Within HSE06, In₂AlN₃ (I4/mmm) is found to have a theoretical band gap of 1.95 eV.

Within LDA, MgGe₂I₆ (C2/m) is found to have a theoretical band gap of 2.15 eV.